crystal; symmetry; system; theory; remark; result
ZrNiCuSi₂ (1 0 0) surface; I-4m2, tetragonal; 7.4 Å film; r²SCAN; -; surface formation energy 2.2 J/m^2
CuSnSb (1 1 0) surface; F-43m, cubic; 11.4 Å film; PBEsol; -; workfunction 4.3 eV
orthorhombic SrIrO₃; -; -; MS1; -; electronic density of states near the Fermi level (within about 0.4 eV) 0.608 states/eV per atom
SrBi₂HfS₄O₂; P1, triclinic; -; HSE06; -; computed VBM–CBM gap 2.6 eV
Hg₂SnGeAs₄; Fmm2, orthorhombic; -; r²SCAN; -; mean atomic volume 27 A^3/atom
Ga4TeSe3; Pmn21; Ge substituting for Ga (site 3 of 4), 1 in 16; LDA; doubtful; "cell spin magnetic moment 0.183 μ_B; largest single-site spin moment (m_max) 0.021 μ_B"
GaSBr; Pmn21; sheet, 3 layers; LDA; -; cleavage energy Ecl 0.3 J/m^2
MoIr₃; P6₃/mmc, hexagonal; Fe-on-Ir substitution, 1 in 18; optB88-vdW; -; "electronic density of states near the Fermi level (within about 0.4 eV) 0.646 states/eV per atom; spin polarization near the Fermi level 3.03 %; cell spin magnetic moment 0.951 μ_B; largest single-site spin moment (m_max) 1.418 μ_B"
NiCo₂Ge₂; P-6m2, hexagonal; -; r²SCAN; not the ground state; "lattice parameter a 3.913 Å; lattice constant c 4.838 Å; density ρ 8.330 g/cm³; mean distance to the closest neighbouring atom 2.318 Å; shortest interatomic distance d_min 2.259 Å"
BaSrMg4Ti4O14; Cm; -; SevenNet-l3i5 (machine-learned potential); -; "Voigt–Reuss–Hill shear modulus 59.01 GPa; aggregate Young's modulus Y (VRH) 151.7 GPa; largest normal-mode wavenumber at the simulation cell's Brillouin-zone center 758.4 cm-1; E_mix (ref. SrMg₂Ti₂O₇ and BaMg₂Ti₂O₇, both Cm) 0.160 meV/atom; Poisson's ratio νH in the Hill approximation 0.285; longitudinal wave speed cL in a polycrystal 6.762 km s⁻¹"
V8Ni; I4/mmm; neutral O interstitial, 27-atom cell; r²SCAN; -; largest atomic shift in the host crystal 0.357 Å
Mg₅Rh₆Cu (0 0 1) surface; Immm, orthorhombic; 6.5 Å film; r²SCAN; -; electronic density of states near the Fermi level (within about 0.2 eV) 1.139 states/eV per atom
Yb₃Pd₄; R-3, rhombohedral; -; r²SCAN; -; "lattice parameter a 13.02 Å; lattice constant c 5.720 Å"
B₂NP; Pmc2₁, orthorhombic; -; HSE06; -; computed VBM–CBM gap 1.7 eV
VCoSi (0 0 1) surface; Pnma, orthorhombic; 10.1 Å film; r²SCAN; -; electronic density of states near the Fermi level (within about 0.2 eV) 0.939 states/eV per atom
B-V2O5; C2/c; Rh substituting for V, 1 in 8; PBEsol; -; "cell spin magnetic moment 2 μ_B; largest single-site spin moment (m_max) 0.697 μ_B"
Li₆AsSb (11-20) surface; P-6m2, hexagonal; 9.0 Å film; PBEsol; -; ionization potential 4.0 eV
Ca2Rh; I4/mcm; -; r²SCAN; -; "lattice parameter a 7.010 Å; lattice constant c 6.267 Å; density ρ 3.948 g/cm³; mean distance to the closest neighbouring atom 3.000 Å; shortest interatomic distance d_min 3.000 Å"
In3Ga2Al2P7; R3m; neutral P vacancy (site 5 of 7), 42-atom cell; HSE06; -; "computed max. energy gap near EF 0.347 eV; computed occupied-unoccupied gap 0.000 eV"
Ti5CN4; I4/mmm; neutral C vacancy, 50-atom cell; TASK; -; electronic density of states near the Fermi level (within about 0.4 eV) 0.375 states/eV per atom
WFe5Al4; P4/mmm; -; EAM (force field); -; bulk modulus B 81 GPa
CuB₂C₈N₈; -; isolated sheet; optPBE-vdW; -; CBM depth below vacuum 8.2 eV
modified-fluorite RuO₂; -; Pt-on-Ru substitution, 1 in 8; r2SCAN+SOC; -; energy of substitution 1.5 eV
CsUCuS₃; Cmcm, orthorhombic; -; r²SCAN; -; "electronic density of states near the Fermi level (within about 0.4 eV) 0.341 states/eV per atom; spin polarization near the Fermi level 99.99 %; largest single-site spin moment (m_max) 1.941 μ_B"
Cd2ZnSe3; Imm2; As substituting for Se (next to 2 Cd and 2 Zn), 1 in 15; HSE06; doubtful: it includes the strain energy of another functional's geometry; energy of substitution 2.6 eV
Hf2MoPtSi2; Pmn21; (010) surface, 13.4 Å film; r²SCAN; -; computed VBM–CBM gap 0.0 eV
Ge₄SSeTe₂; R3m, rhombohedral; neutral Te vacancy (site 1 of 2), 32-atom cell, from the pure elements; PET-OMat-S (machine-learned potential); -; defect formation enthalpy ΔHf 1.7 eV
ScGaAl; P-6m2; Cd substituting for Ga, 1 in 12; PBEsol; -; energy of substitution 0.6 eV
Ruddlesden-Popper Sr2TiO4; I4/mmm; Ta substituting for Ti, 1 in 9; HSE06; doubtful; "cell spin magnetic moment 0.500 μ_B; largest single-site spin moment (m_max) 0.074 μ_B"
WMo₃S₂Te₆; Imm2, orthorhombic; neutral Te vacancy (next to 3 Mo), 24-atom cell; PBE0; doubtful: the moment doesn't fit the electron count, so bands are partly filled on this k-mesh; "computed occupied-unoccupied gap 0.000 eV; cell spin magnetic moment 1 μ_B; largest single-site spin moment (m_max) 0.741 μ_B"
Li₂AgTlCl₆; R3, rhombohedral; -; HISS+SOC; -; computed occupied-unoccupied gap 3.247 eV
CsGeBrI₂; P1, triclinic; neutral I on the Ge site, 30-atom cell, from the pure elements; PBEsol; doubtful; defect formation enthalpy ΔHf 1.2 eV